AuCu₂Sn₃ intermetallic [Cm, #8], +1.5% isotropic strain within the (001) plane; DFT (LDA); electronic DOS in a window of about ±0.4 eV centered on the Fermi energy 0.370 states/eV per atom
ordered PbCd₁.₅Zn₀.₅Se₃ [P4/mmm, #123], at 2 gigapascals; DFT-PBEsol; electronic DOS in a window of about ±0.4 eV centered on the Fermi energy 0.186 states/eV per atom
potassium-intercalated graphite (KC₈); DFT-PBE (remark: doubtful); electronic DOS in a window of about ±0.4 eV centered on the Fermi energy 0.191 states/eV per atom
CoNi4Si10 [R-3m], +2.4% biaxial strain in the (0001) plane, other dimensions held; DFT (LDA); electronic DOS in a window of about ±0.4 eV centered on the Fermi energy 0.251 states/eV per atom; total energy per atom referenced to zero strain 17.39 meV atom⁻¹; average in-plane normal stress (+ tensile, − compressive) 8.708 GPa
NbHf7Si8 [Pmmm]; DFT-PBEsol; electronic DOS in a window of about ±0.4 eV centered on the Fermi energy 0.506 states/eV per atom
Zr₅AsPTe₄ [R3m, #160], +2% isotropic strain within the (0001) plane; optB88-vdW; electronic DOS in a window of about ±0.4 eV centered on the Fermi energy 0.376 states/eV per atom
ordered W₀.₅Mo₀.₅Te₂ [Pmn2₁, #31], -0.5% isotropic strain within the (001) plane; PBE+D3(BJ); electronic DOS in a window of about ±0.4 eV centered on the Fermi energy 0.323 states/eV per atom; total energy per atom referenced to zero strain 0.571 meV atom⁻¹; average in-plane normal stress (+ tensile, − compressive) -0.736 GPa
NbWV₂O₈ (niobium tungsten vanadium oxide) [P2/m, #10], +0.75% uniaxial strain parallel to [100]; DFT-PBE; electronic DOS in a window of about ±0.4 eV centered on the Fermi energy 0.493 states/eV per atom; spin polarization near the Fermi level 68.80 %; highest spin magnetic moment among all atomic sites 1.630 μB; total energy per atom referenced to zero strain 0.259 meV atom⁻¹; σ (uniaxial, tension positive) 1.168 GPa
Pd₆Ge₂Si [P-62m, #189], ordering with P-62m symmetry, 50% of pairs unlike; DFT-PBEsol; electronic DOS in a window of about ±0.4 eV centered on the Fermi energy 0.244 states/eV per atom
TiTaNbCo₉ intermetallic [P4mm, #99]; DFT-PBE; electronic DOS in a window of about ±0.4 eV centered on the Fermi energy 1.193 states/eV per atom
MnFe₂PdB₂ (manganese iron palladium boride) [Cmm2, #35], fixed MnFe₂CoB₂ cell; DFT-PBEsol; electronic DOS in a window of about ±0.4 eV centered on the Fermi energy 0.830 states/eV per atom; spin polarization near the Fermi level 1.79 %; highest spin magnetic moment among all atomic sites 1.672 μB
Ag₃In₅Sn₃Sb (silver indium tin antimonide) [Amm2, #38]; DFT-PBE; electronic DOS in a window of about ±0.4 eV centered on the Fermi energy 0.432 states/eV per atom
Nb₆Zn₇ intermetallic [R-3m, #166], -4.5% isotropic strain within the (0001) plane; PBE+SOC; electronic DOS in a window of about ±0.4 eV centered on the Fermi energy 0.620 states/eV per atom
TiMo₂ReTe₈ (titanium molybdenum rhenium telluride) [Pmm2, #25]; DFT-r2SCAN; electronic DOS in a window of about ±0.4 eV centered on the Fermi energy 0.255 states/eV per atom
Pt2TeSe3 [P2/m], +1% biaxial strain in the (001) plane; r²SCAN+D3(BJ) (remark: doubtful); electronic DOS in a window of about ±0.4 eV centered on the Fermi energy 0.242 states/eV per atom
Mo₃ReS₈ (molybdenum rhenium sulfide) [Imm2, #44], -1% isotropic strain within the (001) plane; DFT (LDA); electronic DOS in a window of about ±0.4 eV centered on the Fermi energy 0.227 states/eV per atom; total energy per atom referenced to zero strain 1.602 meV atom⁻¹; average in-plane normal stress (+ tensile, − compressive) -1.665 GPa
orthorhombic LaMnO₃, -0.8% isotropic strain within the (001) plane; DFT-r2SCAN; electronic DOS in a window of about ±0.4 eV centered on the Fermi energy 0.113 states/eV per atom; spin polarization near the Fermi level 99.82 %; highest spin magnetic moment among all atomic sites 3.756 μB; total energy per atom referenced to zero strain 1.418 meV atom⁻¹; average in-plane normal stress (+ tensile, − compressive) -1.919 GPa; vs observed: unstrained LaMnO3 (orthorhombic, Pnma): ordered moment 3.7 μB (for Mn, 4.2 K)
Lu₂CoAl₈ intermetallic [P4/mmm, #123]; DFT-PBEsol; electronic DOS in a window of about ±0.4 eV centered on the Fermi energy 0.318 states/eV per atom
ZnMn₂Te₄ (zinc manganese telluride) [Fd-3m, #227], +1.6% isotropic strain within the (110) plane; DFT-PBE; electronic DOS in a window of about ±0.4 eV centered on the Fermi energy 0.467 states/eV per atom; spin polarization near the Fermi level 47.81 %; highest spin magnetic moment among all atomic sites 3.715 μB; total energy per atom referenced to zero strain 2.855 meV atom⁻¹; average in-plane normal stress (+ tensile, − compressive) 1.181 GPa
MnSe2 [Pa-3]; r²SCAN+rVV10 (remark: not the ground state); electronic DOS in a window of about ±0.4 eV centered on the Fermi energy 0.538 states/eV per atom; spin polarization near the Fermi level -8.03 %; highest spin magnetic moment among all atomic sites 3.141 μB; vs observed: MnSe2 (cubic, Pa-3): ordered moment 5 μB (for Mn, 4.2 K)
Pb₃Si₅C₄Ge₄ [Pm, #6]; DFT-PBEsol; electronic DOS in a window of about ±0.4 eV centered on the Fermi energy 0.316 states/eV per atom
Rh₂NiAgAl₁₂ intermetallic [I4/mmm, #139], at 4 gigapascals; DFT (LDA); electronic DOS in a window of about ±0.4 eV centered on the Fermi energy 0.345 states/eV per atom
NbRu₄MoC₆ (niobium ruthenium molybdenum carbide) [P-6m2, #187]; DFT-r2SCAN; electronic DOS in a window of about ±0.4 eV centered on the Fermi energy 0.493 states/eV per atom
V₂TaMoP₄ (vanadium tantalum molybdenum phosphide) [P-6m2, #187], -3% isotropic strain within the (0001) plane; revPBE; electronic DOS in a window of about ±0.4 eV centered on the Fermi energy 0.381 states/eV per atom
WVSn₂S₈ (tungsten vanadium tin sulfide) [C2/m, #12], +0.75% uniaxial strain parallel to [010]; DFT-PBEsol; electronic DOS in a window of about ±0.4 eV centered on the Fermi energy 0.470 states/eV per atom; total energy per atom referenced to zero strain 0.029 meV atom⁻¹; σ (uniaxial, tension positive) 0.221 GPa
TiTaNbC₃ (titanium tantalum niobium carbide) [P-3m1, #164], ordering with P-3m1 symmetry, 0% of pairs unlike; DFT-PBEsol; electronic DOS in a window of about ±0.4 eV centered on the Fermi energy 0.333 states/eV per atom
NbW₂MoSi₈ (niobium tungsten molybdenum silicide) [Cmmm, #65], -1.5% isotropic strain within the (100) plane; DFT-PBE (remark: doubtful: the average over energy may be far from the value at the Fermi level itself, and can even change the other way); electronic DOS in a window of about ±0.4 eV centered on the Fermi energy 0.224 states/eV per atom
NbW₂MoTe₈ (niobium tungsten molybdenum telluride) [P3m1, #156], at 4 gigapascals; DFT-r2SCAN; electronic DOS in a window of about ±0.4 eV centered on the Fermi energy 0.248 states/eV per atom
CuNi₄FeS₈ (copper nickel iron sulfide) [F-43m, #216], +2% uniaxial strain parallel to [111]; DFT-PBE; electronic DOS in a window of about ±0.4 eV centered on the Fermi energy 0.580 states/eV per atom
W₃HfS₈ (tungsten hafnium sulfide) [P-6m2, #187]; r²SCAN+rVV10; electronic DOS in a window of about ±0.4 eV centered on the Fermi energy 0.092 states/eV per atom
NbTiAlC (niobium titanium aluminum carbide) [P-6m2, #187]; DFT-PBEsol; electronic DOS in a window of about ±0.4 eV centered on the Fermi energy 0.348 states/eV per atom; energy relative to the ordered P-3m1 structure -23.85 meV atom⁻¹
Au₉Ag₂NiIn₃ intermetallic [P3m1, #156]; DFT-PBE; electronic DOS in a window of about ±0.4 eV centered on the Fermi energy 0.431 states/eV per atom